Computed values

[r²SCAN] ZnIn₆GeN₈ (space group Pm), Al incorporated on the In sublattice (site 6 of 6), substitution level 1/12: lattice constant a = 6.000 Å, lattice constant b = 3.414 Å, lattice constant c = 11.12 Å, mean distance from the doped site to its 4 nearest neighbours = 1.931 Å, change in volume per atom = -2.687 %